Calculated properties

Within rSCAN, AlSc2Y3N6 (space group Cm) is found to have an electron band mass of 0.25 m₀. InGaSe2 (space group P63mc) was studied in PBE+D3(BJ), where its electron band mass equals 0.08 m₀. TiSi4C5 (space group P3m1) was studied in GFN1-xTB (tight binding), where its electron band mass equals 2.24 m₀. Within PBEsol, ordered Mg0.375Zn0.625O (space group Pm) (-1% [001] uniaxial strain) is found to have an electron band mass of 0.24 m₀. Within PBEsol, Sn3GeSi2N8 (space group Imm2) ([001]–[010] shear strain: +1.12%) is found to have an electron band mass of 0.18 m₀. Within PBEsol+U, ordered Ge0.25Si0.75O2 (space group P2/m) is found to have an electron band mass of 0.46 m₀. Ga2AlInS6 (space group Cm) (+1.5% [010] uniaxial strain) was studied in PBEsol, where its electron band mass equals 0.17 m₀. trigonal Se was studied in LDA (remark: doubtful: it relaxed to a cell whose proportions differ from the given one's by over 8%), where its electron band mass equals 0.05 m₀. Cd7SeSTe5 (space group Cm) was studied in r2SCAN, where its electron band mass equals 0.09 m₀. AlB3N4 (space group Imm2) (P = 2 GPa) was studied in PBE+D3(BJ), where its electron band mass equals 0.55 m₀. ordered SnS1.25Se0.75 (space group P3m1) (+3% isotropic strain within the (0001) plane) was studied in PBE+D3(BJ), where its electron band mass equals 0.34 m₀. Within PBEsol, TiZrPb2O6 (space group P4/mmm) (remark: doubtful) is found to have an electron band mass of 0.74 m₀. Within r2SCAN, WNa2O4 (space group Fd-3m) (remark: doubtful) is found to have an electron band mass of 4.85 m₀. CuLiIBr (space group P3m1) was studied in r2SCAN, where its electron band mass equals 0.25 m₀. Within PBE, HfRbCsCl6 (space group F-43m) (remark: doubtful) is found to have an electron band mass of 2.23 m₀. Within PBEsol, Ba2YPaO6 (space group Fm-3m) (at 10 GPa) (remark: doubtful) is found to have an electron band mass of 5.86 m₀.